First-principles data

| crystal | theory | remark | result |
|---|---|---|---|
| Si on In's site in free-standing monolayer InSe | HSE06 | - | q at EF = E_VBM + Eg/2 1 e; upper end of the range of stable charges 1 e; lowest accessible stable charge state q 0.00 e |
| P on Se's site in free-standing monolayer 1T-HfSe2 | HSE06 | - | q at EF = E_VBM + Eg/2 -1 e; upper end of the range of stable charges 1 e; lowest accessible stable charge state q -1 e |
| Si atom occupying the B lattice site of a freestanding h-BN single layer | dielectric-dependent range-separated hybrid r2SCAN | - | q at EF = E_VBM + Eg/2 0.00 e; upper end of the range of stable charges 1 e; lowest accessible stable charge state q -1 e |
| P adsorbed on free-standing single-layer 2H-MoS₂ | rev-vdW-DF2 | - | q at EF = E_VBM + Eg/2 0.00 e |
| Ga-substitutional Bi in freestanding ML GaS | r2SCAN+rVV10 | - | q at EF = E_VBM + Eg/2 0.00 e |
| Mo on W's site beside an adatom of H in free-standing monolayer 2H-WSe2 | r2SCAN+rVV10 | - | q at EF = E_VBM + Eg/2 0.00 e |
| Si on an outer site of N in free-standing monolayer MoSi2N4 | rev-vdW-DF2 | - | q at EF = E_VBM + Eg/2 -1 e |
| substitutional defect Sn_S in an unsupported 2H-WS₂ sheet one monolayer thick | dielectric-dependent range-separated hybrid r2SCAN | - | q at EF = E_VBM + Eg/2 0.00 e; upper end of the range of stable charges 1 e; lowest accessible stable charge state q -1 e |
| free-standing single layer of 1T-PtSe₂ with one adsorbed potassium atom | dielectric-dependent range-separated hybrid r2SCAN | a charge is only barely stable | q at EF = E_VBM + Eg/2 1 e; upper end of the range of stable charges 1 e; lowest accessible stable charge state q -1 e |
| substitutional defect Fe_Se in an unsupported 2H-MoSe₂ sheet one monolayer thick | dielectric-dependent range-separated hybrid r2SCAN | - | q at EF = E_VBM + Eg/2 0.00 e; upper end of the range of stable charges 1 e; lowest accessible stable charge state q -1 e |
| P on S's site in free-standing monolayer SnS (puckered) | dielectric-dependent range-separated hybrid r2SCAN | - | q at EF = E_VBM + Eg/2 -1 e; upper end of the range of stable charges 1 e; lowest accessible stable charge state q -1 e |
| As on Sn's site in free-standing monolayer 1T-SnS2 | r2SCAN+rVV10 | - | q at EF = E_VBM + Eg/2 0.00 e |